Computed values

Tl2InSbSe4 (R-3m)
functional: HSE06 hybrid DFT
theoretical band-gap energy: 0.44 eV